Calculated properties

optB88-vdW//rev-vdW-DF2 gives CH3CHOH adsorbed on Ru(0001) precovered with 1.9 (EtCp) per nm² (1.59 nm² cell) (remark: the same calculation in rev-vdW-DF2 missed its lab check on clean surfaces; the clean surface's cell may differ in width) a change in adsorption energy relative to the clean surface (positive = weaker binding) of 0.11 eV.